* antimony tetroxide(10-11) (P-6m2): DFT-r2SCAN (remark: perhaps lowered by a distortion) surface energy γ 0.39 J m-2
* CuMn2WN4 (I-4), (213) surface: DFT-r2SCAN surface energy γ 1.61 J m-2